Compound  Symmetry  Method  Remark  Enthalpy of mixing ΔH$_{mix}$ from the Pnnm end members PtS$_2$ and PdS$_2$ [meV/atom]
Pd$_3$PtS$_8$  C2/m  r2SCAN meta-GGA  doubtful: the cell and its end members may not have kept one structure  11.64